{"compound": "the first transition state in the aqueous cleavage of the Si-C bond of Si(OH)F2-CH3 (a cluster model of a low-k organosilicate) by two HF", "system": "3 further explicit waters, etchant at 1 mol/L, its parts already together, associative path; at this point: 2 Si-F bonds form and 3 H transfers", "method": "ωB97M-V/SMD//B3LYP-D4", "remark": "a structure keeps a stray imaginary mode", "Si-C Wiberg bond order (bond to the leaving group)": 0.77, "intrinsic atomic orbital charge on the central Si [e]": 1.87, "intrinsic atomic orbital charge on the leaving C [e]": -0.92}
{"compound": "HfSiO4", "space_group": "No. 141", "system": "substitutional bismuth on the hafnium site, charge +1, atom: Si with 4 O at 1.61 to 1.64 Å, 3.0 Å from the defect", "method": "PBEsol ΔSCF on r2SCAN geometries", "remark": "such values missed their lab check; the frozen core may make Si's shifts 10 to 20% too large", "core-level Si 2p binding-energy shift (relative to the perfect crystal) [eV]": 0.41}
{"compound": "individual Al atom on the (211) surface of Mo", "method": "RPBE", "remark": "the same calculation in r2SCAN+rVV10 missed its lab check on metal adatoms", "adsorption energy from the free atom (negative if bound) [eV]": -4.106}
{"compound": "ZrO2:Sn (Pca2₁, Sn on 6.25% of cation sites)", "system": "(001) film at -2% biaxial strain, one quasi-random Zr30Sn2O64 cell, uniform polarization reversal through the tetragonal structure", "method": "HSE06 on r2SCAN+rVV10 geometries", "remark": "not checked against measurements", "switching barrier [meV per formula unit]": 41.1}
{"compound": "glassy Hf2Si2O5N2", "system": "reaction Hf-N + HCl → Hf-Cl + H-N of one molecule with one Hf-N bond, at the bond with the lowest transition state found", "method": "r2SCAN on r2SCAN+rVV10 geometries", "remark": "barely checked against measurements; a learned potential made the glass; probably about 0.2 eV too low, to judge by coupled cluster on molecules; the search is unsure in glasses with a metal; the molecule may have easier ways to react; the attacked bond doesn't fully break", "activation barrier (from the molecule's lowest state beside the bond) [eV]": 0.43}
{"compound": "the aqueous conversion of [ReO3(C2H4O2)(OH)] (distorted trigonal bipyramidal, singlet, ligand bound by 1 carboxyl O, protonated at carboxyl O) to [ReO3(C2H3O2)] (trigonal bipyramidal, singlet, ligand bound by 2 carboxyl O)", "system": "balanced by liquid water; ligand, in any protonation state: acetate", "method": "ωB97M-V/SMD//B3LYP-D4 with no outer waters", "remark": "not checked against measurements", "standard Gibbs energy change at 25 °C [kJ/mol]": 10.7}
{"compound": "amorphous Ga-Zn-O with Ga:Zn = 5:1", "system": "O atom (bonded to 3 Ga; 2.79 Å from the defect) at interstitial H (charge -1; as a hydroxyl; nearest metals Zn at 2.2 Å, Ga at 2.6 Å, Ga at 2.7 Å, Ga at 2.8 Å and Ga at 2.9 Å)", "method": "r2SCAN", "remark": "such values missed their lab check; a learned potential made the glass; metals trap two of the electrons; includes a lasting rearrangement of the glass", "quadrupole coupling C_Q of ¹⁷O [MHz]": 4.68, "field-gradient asymmetry η": 0.27}
{"compound": "an extra Mo atom in amorphous Zn2SiO4", "system": "charge 0, mean over cells' lowest sites", "method": "r2SCAN", "remark": "a learned potential made the glass; charge or spin leaves the guest in some cells; an electronic state is unsure", "Bader charge of Mo [e]": 1.67, "net spin moment [μB]": 4}
{"compound": "gas-phase oxidative addition NbCp(CO)3 + CH4 → NbH(CH3)Cp(CO)3", "method": "ωB97X-D3(BJ)", "reaction entropy at 298 K and 1 bar [J/(mol K)]": -141.4, "zero-point contribution to the reaction enthalpy [kJ/mol]": -2.5}
{"compound": "first intermediate in the aqueous cleavage of the Sn-O bond of Sn(CH3)2(OH)-OSn(OH)2CH3 (a cluster model of a tin-oxo resist) by HF", "system": "3 further explicit waters, etchant at 1 mol/L, a path on which the metal first binds the new group; at this point: with the bond whole and a new group other than water on the metal", "method": "B3LYP-D4/C-PCM", "Sn-O distance (bond to the leaving group) [Å]": 2.018, "Sn-F distance (new bond) [Å]": 2.103, "angle between the new bond and the bond to the leaving group [degrees]": 90}
{"compound": "Al(CH3)F2(ads) → Al(CH3)F(ads) + F(ads) on the Pt(111) surface", "method": "RPBE//rev-vdW-DF2", "remark": "a bond is so stretched that an adsorbate may be little more than its pieces; the top lies below the separated reactants or products", "activation barrier from the adsorbed reactant [eV]": 1.47}
{"compound": "MFM capacitor of tetragonal (P4mm) PbZr0.5Ti0.5O3 (001) with its Ir-terminated IrAl(001) top and bottom electrodes shorted", "system": "17 cation planes thick, ending in PbO, ordered alloy, CsCl-type IrAl strained to fit the film, abrupt single-domain model, planes counted from the interface that the polarization points away from", "method": "r2SCAN+rVV10", "remark": "not checked against measurements; the electrode is strained by up to 5.7%", "out-of-plane polar cation-anion offset in cation plane 7 [Å]": 0.49, "out-of-plane polar cation-anion offset in cation plane 8 [Å]": 0.37, "out-of-plane polar cation-anion offset in cation plane 9 [Å]": 0.49, "out-of-plane polar cation-anion offset in cation plane 10 [Å]": 0.37, "out-of-plane polar cation-anion offset in cation plane 11 [Å]": 0.49, "out-of-plane polar cation-anion offset in cation plane 12 [Å]": 0.36}
{"compound": "amorphous indium gallium zinc oxide with an atomic ratio of In:Ga:Zn = 3:1:2", "system": "O atom (bonded to 3 In and 1 Zn; 2.76 Å from the defect) at an O vacancy holding one H (charge -1; as H on metal; the missing O was bonded to 1 In, 1 Ga and 2 Zn; nearest metals Ga at 2.0 Å, Zn at 2.1 Å, Zn at 2.1 Å, In at 2.5 Å and Ga at 3.3 Å)", "method": "HSE06 on r2SCAN geometries", "remark": "such values missed their lab check; a learned potential made the glass; it may ionize in a larger cell; metals trap two of the electrons, and in HSE06 such forms are almost never as stable as charge +1", "quadrupole coupling C_Q of ¹⁷O [MHz]": -2.53}
{"compound": "one N atom on free-standing graphene with a divacancy whose 4 rim atoms each carry one H", "method": "r2SCAN+rVV10", "remark": "r2SCAN+rVV10 missed the one such barrier measured; an electronic state is unsure; a trap on the path costs more to leave; assumes that the spin changes freely", "barrier to pass through the sheet from where it lands [eV]": 1.62}
{"compound": "zinc-blende AlAs", "space_group": "No. 216", "system": "substitutional oxygen on the arsenic site adjacent to substitutional carbon on the arsenic site, charge 0, atom: O with 3 Al at 1.92 to 1.93 Å, part of the defect", "method": "HSE06 ΔSCF on r2SCAN geometries", "remark": "such values missed their lab check; one k-point can split like atoms by about 0.3 eV", "core-level O 1s binding-energy shift (relative to O on As's site at charge +1) [eV]": -0.28}
{"compound": "vapor-phase ligand metathesis of MoO2Br2 with TiCl4 giving MoO2BrCl and TiBrCl3", "method": "transition-state theory with Eckart tunneling on PBE0-D3(BJ)//ωB97X-D3(BJ)", "remark": "not checked against measurements; a lower saddle may exist", "log10 of the rate constant in cm³ molecule⁻¹ s⁻¹ (100 °C, high-pressure limit)": -19.3, "log10 of the rate constant in cm³ molecule⁻¹ s⁻¹ (200 °C, high-pressure limit)": -18.5, "log10 of the rate constant in cm³ molecule⁻¹ s⁻¹ (300 °C, high-pressure limit)": -18.0, "log10 of the rate constant in cm³ molecule⁻¹ s⁻¹ (400 °C, high-pressure limit)": -17.6}
{"compound": "gas-phase oxidative addition Rh(hfac)(CO)2 + H2O → RhH(hfac)(OH)(CO)2", "system": "hfac: hexafluoroacetylacetonate", "method": "ωB97X-D3(BJ)", "Hirshfeld charge on the Rh in the product [e]": 0.45}
{"compound": "α-cristobalite SiO2(101) with a single-silanol surface concentration of 4.9 × 10¹⁴ cm⁻²", "system": "reaction O-Al(OMe)2* + H2O → O-Al(OH)(OMe)* + MeOH (co-reactant's ligand exchange; following O-H* + Al(OMe)3 → O-Al(OMe)2* + MeOH; the grafted Al is bonded to one O and one OH of the surface), 1.63 nm² cell", "method": "transition-state theory on RPBE//r2SCAN+rVV10", "remark": "r2SCAN+rVV10 missed its lab check on barriers; the products lie above the transition state", "log10 of the rate of crossing the barrier in s⁻¹ (from the gas at 1 Torr, per free site, 400 °C)": 3.8, "log10 of the rate constant of crossing the barrier in s⁻¹ (from the adsorbed state, 100 °C)": 9.9, "log10 of the rate constant of crossing the barrier in s⁻¹ (from the adsorbed state, 200 °C)": 10.3, "log10 of the rate constant of crossing the barrier in s⁻¹ (from the adsorbed state, 300 °C)": 10.5, "log10 of the rate constant of crossing the barrier in s⁻¹ (from the adsorbed state, 400 °C)": 10.7}
{"compound": "the reaction SiH3Cl* → SiH2Cl* + H* on Si-terminated TaSi2(10-12) precovered with 7.9 CH3 per nm²", "system": "1.53 nm² cell", "method": "RPBE//rev-vdW-DF2", "remark": "the layer has a lower arrangement that the search missed; the surface itself rearranges; any barrier to entering the layer is left out", "energy of the transition state relative to the gas-phase reactant [eV]": 0.96}
{"compound": "Si2H6(ads) → SiH3SiH2(ads) + H(ads) on CoSi2(111) (Si termination, Cl precoverage 9.9 nm⁻²)", "system": "1.12 nm² cell", "method": "harmonic transition-state theory on RPBE//rev-vdW-DF2", "remark": "the surface itself rearranges; the layer has a lower arrangement that the search missed; the layer rearranges into a higher form than its reference, and a lower one may exist; may include a further rebuilding of the surface; a lower path may have been missed; the reactant is unbound in this method, so this means little", "log10 of the forward rate constant in s⁻¹ (200 °C)": -17.4, "log10 of the forward rate constant in s⁻¹ (300 °C)": -12.4, "log10 of the forward rate constant in s⁻¹ (400 °C)": -9.0}
{"compound": "Zn2SnO4 (P4122) with Ta on 6.25% of the Zn sites (1.5×10²¹ cm⁻³)", "system": "periodic array of neutral dopants, site beside 6 O, at the undoped r2SCAN lattice, site symmetry 1, no spin-orbit coupling", "method": "HSE06 on r2SCAN geometries", "remark": "not checked against measurements", "calculated mean energy of the majority-spin Ta d level in the gap (above the valence band edge) [eV]": 3.66, "calculated bottom of the majority-spin Ta d level in the gap (above the valence band edge) [eV]": 3.65, "calculated top of the majority-spin Ta d level in the gap (above the valence band edge) [eV]": 3.67, "filling of the majority-spin Ta d level in the gap [%]": 100, "share on Ta of the majority-spin Ta d level in the gap [%]": 74}
{"compound": "Zn(C2H5)2F(ads) → Zn(C2H5)2(ads) + F(ads) on the W(110) surface", "method": "optB88-vdW//rev-vdW-DF2", "remark": "this method puts whole depositions too far uphill; an adsorbate has partly split", "reaction energy (each species adsorbed separately) [eV]": -0.18}
{"compound": "SiH2I adsorbed on Cl-precovered (9.1 nm⁻²) Si-terminated NbSi2(10-12)", "system": "1.53 nm² cell", "method": "optB88-vdW//rev-vdW-DF2", "remark": "the same calculation in rev-vdW-DF2 missed its lab check on clean surfaces; the surface itself rearranges; the layer rearranges into a higher form than its reference, and a lower one may exist; a bond is so stretched that an adsorbate may be little more than its pieces; the layer has a lower arrangement that the search missed; the search may have missed a lower arrangement of the layer; may include a further rebuilding of the surface; the clean surface was searched harder than the layer", "change in adsorption energy from the clean surface (positive if weaker) [eV]": 0.82}
{"compound": "β-Si3N4", "system": "substitutional silver on the silicon site, charge 0, spin 3/2, about Cs symmetry, nucleus: Si with 4 N at 1.72 to 1.73 Å, 1.73 Å from the atom with the most spin, the higher in axial coupling's size of 2 such", "method": "r2SCAN on HSE06 geometries", "net spin on the atom (in its Voronoi cell) [electrons]": 0.005}